Calculated properties

HSEsol predicts that Ta2YO5N [Pc, No. 7] has a formation energy of -2.98 eV per atom. anisotropic Eliashberg theory in r²SCAN gives SrCa3Al3Si5 [Pmm2] a superconducting temperature by anisotropic Eliashberg theory in r2SCAN of 5.1 K. DFT-r2SCAN gives Al3Na [R-3m, No. 166] a formation energy of 0.04 eV per atom. DFT-PBEsol gives Al3Zr5 [I4/mcm, No. 140] a volume of 20.0 Å³ per atom. r²SCAN+rVV10 gives As2S [Cmcm, No. 63] a density of 3.96 g/cm³, an energy above competing phases of 76 meV/atom and a cohesive energy of 3.09 eV/atom. r²SCAN+rVV10 predicts that ordered Hg0.25Cd0.75Se [P-43m, No. 215] has a formation energy of -0.60 eV per atom. r²SCAN+rVV10 gives SrZn(CN2)2 [Pnma] a net magnetic moment of 0.00 μB per atom. DFT-HSE06 gives Sn3MgSe4S2Cl2 [P-3m1, No. 164] a calculated band gap of 1.33 eV.